According to DFT-PBEsol, As₄Rh₄SSe₃ (Cm) has a B0 of 148 GPa.

According to DFT-r2SCAN, AgCuV₃ (I4mm) has a formation energy per atom of 0.1 eV/atom.

At the r²SCANh level, IrNaTe₂ (P3̄m1) shows a computed smallest valence-to-conduction band gap at the same k-point of 1.595 eV.

According to HSE12, CaFe₂Si₂ (I4/mmm) (remark: doubtful) has a V/N of 17 Å³/atom.

At the HISS level, AuPd₃ (I4/mmm) (4 GPa) (remark: doubtful: it relaxed to a cell whose proportions differ from the given one's by over 8%; without LO-TO splitting) shows a highest phonon wavenumber at q = 0 (without LO–TO splitting) of 207 cm-1.

At the SevenNet-0+D3(BJ) (machine-learned potential) level, LiSSeY (R3m) shows a formation energy per atom of -1.9 eV/atom.

According to GFN1-xTB (tight binding), B₃N₂P (Imm2) ((100) in-plane biaxial strain of +3.6%) has a lowest zone-centre optic mode frequency (negative when imaginary) of 347.9 cm-1.

At the WC level, GaNaSSe₂ (Cm) shows a formation energy per atom of -0.5 eV/atom.